Relaxed structures from a DFT study of the reaction O-H* + Ta(NMe2)5 → O-Ta(NMe2)4* + HNMe2 (first ligand exchange) on hydroxylated wurtzite ZnO(10-10), with 3.0 terminal OH, 3.0 bridging OH and 3.0 H2O per nm²

They can include metastable forms and reference structures, such as a clean host or a free molecule. Learned potentials proposed many of the starting structures, and made any amorphous part.

A slab (C8H55N4O80TaZn64), relaxed in r2SCAN+rVV10 with the first 88 atoms held:
212
Lattice="12.9027 0 0 0 10.3924 0 0 0 35" pbc="T T F"
H 1.854 4.167 6.003
H 8.318 4.17 6.008
H 1.847 9.373 6
H 8.319 9.37 6.008
H 6.069 4.037 6.57
H 12.515 4.037 6.569
H 6.075 9.238 6.571
H 12.517 9.236 6.568
O 1.286 4.003 6.761
O 5.088 4.026 6.765
O 7.744 4.007 6.762
O 11.533 4.026 6.764
O 1.282 9.206 6.76
O 5.092 9.226 6.764
O 7.747 9.205 6.763
O 11.533 9.224 6.76
H 4.942 3.122 7.176
H 11.389 3.121 7.174
H 4.946 8.321 7.171
H 11.388 8.32 7.169
H 1.544 2.453 7.562
H 7.999 2.456 7.565
H 1.546 7.647 7.561
H 8.002 7.651 7.565
O 4.84 1.925 8.349
O 11.291 1.925 8.347
Zn 1.596 5.087 8.326
Zn 8.048 5.091 8.327
O 4.841 7.121 8.347
O 11.292 7.121 8.347
Zn 1.595 10.286 8.326
Zn 8.048 10.287 8.33
Zn 4.858 0.016 8.387
Zn 11.307 0.016 8.384
O 1.598 1.899 8.387
O 8.049 1.902 8.39
Zn 4.857 5.212 8.388
Zn 11.308 5.212 8.388
O 1.599 7.095 8.386
O 8.051 7.097 8.39
Zn 3.285 2.573 9.286
Zn 6.37 2.577 9.334
Zn 9.738 2.574 9.288
Zn 12.822 2.575 9.333
O 3.223 4.545 9.29
O 9.675 4.546 9.292
Zn 3.287 7.769 9.285
Zn 6.372 7.772 9.333
Zn 9.739 7.77 9.288
Zn 12.823 7.772 9.332
O 3.223 9.742 9.289
O 9.676 9.742 9.292
O 0.008 4.541 9.365
O 6.46 4.542 9.366
O 0.007 9.737 9.365
O 6.46 9.737 9.367
O 3.217 1.942 11.145
O 9.669 1.943 11.146
O 3.217 7.139 11.144
O 9.669 7.139 11.147
O 0 1.941 11.18
O 6.451 1.942 11.181
Zn 0.002 5.164 11.217
Zn 3.221 5.161 11.169
Zn 6.453 5.164 11.218
Zn 9.673 5.161 11.171
O 0 7.138 11.18
O 6.451 7.138 11.181
Zn 0.001 10.359 11.217
Zn 3.221 10.357 11.169
Zn 6.452 10.36 11.218
Zn 9.673 10.357 11.171
Zn 1.617 2.58 12.08
Zn 4.825 2.575 12.082
Zn 8.068 2.58 12.08
Zn 11.278 2.576 12.082
O 1.624 4.546 12.136
O 4.824 4.545 12.131
O 8.075 4.546 12.136
O 11.277 4.545 12.131
Zn 1.617 7.776 12.079
Zn 4.826 7.771 12.081
Zn 8.068 7.777 12.08
Zn 11.279 7.772 12.082
O 1.623 9.742 12.136
O 4.824 9.74 12.131
O 8.075 9.743 12.136
O 11.276 9.74 12.132
O 8.047 1.963 13.949
O 8.052 7.15 13.931
O 1.612 1.963 13.955
O 4.83 1.964 13.959
O 11.294 1.957 13.953
Zn 1.628 5.199 13.988
Zn 4.832 5.176 13.996
Zn 8.043 5.184 13.99
Zn 11.29 5.189 13.975
O 1.628 7.167 13.972
O 4.809 7.15 13.962
O 11.305 7.159 13.956
Zn 1.625 10.382 13.992
Zn 4.824 10.381 13.984
Zn 8.056 10.391 13.985
Zn 11.291 10.378 13.98
Zn 9.659 7.782 14.848
Zn 0.001 2.581 14.892
Zn 3.221 2.61 14.889
Zn 6.445 2.576 14.918
Zn 9.665 2.576 14.868
O 6.447 4.548 14.927
O 9.674 4.546 14.88
O 0.008 4.558 14.91
Zn 0.014 7.78 14.901
Zn 6.44 7.783 14.87
O 3.221 9.725 14.916
O 0.004 9.756 14.918
O 6.448 9.761 14.904
O 9.672 9.753 14.899
O 3.212 4.587 14.965
Zn 3.23 7.75 14.98
O 3.212 1.932 16.72
O 9.662 1.957 16.72
Zn 9.719 5.181 16.714
Zn 12.823 5.202 16.744
O 9.663 7.144 16.686
O 6.473 7.167 16.703
Zn 9.733 10.385 16.745
Zn 12.816 -0.001 16.765
O 6.464 1.927 16.782
O 12.884 1.972 16.775
Zn 3.337 5.233 16.833
Zn 6.365 5.214 16.796
O 0.008 7.165 16.787
Zn 6.387 10.345 16.775
Zn 3.321 10.353 16.757
O 3.21 7.194 16.894
Zn 11.243 7.84 17.622
Zn 1.623 2.478 17.71
Zn 4.833 2.606 17.67
Zn 11.257 2.629 17.683
O 1.591 4.52 17.709
O 4.847 4.491 17.717
O 8.071 4.509 17.68
O 11.278 4.542 17.702
Zn 8.051 7.656 17.741
O 4.845 9.733 17.748
O 8.078 9.683 17.687
O 11.277 9.743 17.735
O 1.599 9.762 17.686
Zn 8.065 2.508 17.755
Zn 1.595 7.755 17.818
Zn 4.935 7.802 17.889
H 8.144 5.089 18.492
H 8.12 10.222 18.515
H 1.629 10.317 18.506
H 1.564 4.89 18.604
H 11.14 5.658 18.746
H 4.738 0.526 18.887
H 11.184 0.549 18.9
H 5.277 5.88 19.151
O 11.042 6.567 19.217
O 4.609 1.433 19.317
O 8.411 1.441 19.329
O 11.047 1.448 19.327
O 8.401 6.601 19.313
O 1.883 1.493 19.352
O 5.383 6.803 19.429
H 3.644 1.47 19.537
H 10.057 1.466 19.509
H 10.071 6.608 19.465
H 0.084 6.898 19.496
O 1.02 7.137 19.615
H 7.588 6.665 19.84
H 3.118 9.669 19.879
H 1.226 1.653 20.035
H 3.483 7.923 20.005
H 7.835 1.606 20.079
H 2.681 4.111 20.206
H 3.318 5.776 20.286
H 10.924 8.811 20.59
C 3.365 8.852 20.564
C 2.94 4.941 20.881
H 12.504 9.523 20.937
H 4.351 9.058 20.997
C 11.682 8.948 21.372
H 3.776 4.591 21.501
N 2.36 8.723 21.597
N 1.806 5.321 21.706
H 10.332 6.623 21.664
H 0.857 3.441 21.803
Ta 1.146 7.187 21.788
H 2.206 0.402 21.901
N 12.15 7.662 21.863
H 11.232 9.54 22.18
C 11.088 6.851 22.421
C 1.292 4.202 22.467
C 2.345 9.872 22.482
H 11.486 5.908 22.802
H 2.092 3.717 23.044
H 3.296 9.966 23.024
H 0.52 4.529 23.165
H 1.537 9.802 23.212
H 10.59 7.37 23.25
H 2.995 6.041 23.845
N 1.199 7.143 23.807
H 12.412 8.317 24.232
C 2.327 6.569 24.524
C 0.33 7.821 24.747
H 2.908 7.351 25.032
H 1.987 5.866 25.298
H 0.882 8.582 25.318
H 12.813 7.119 25.482
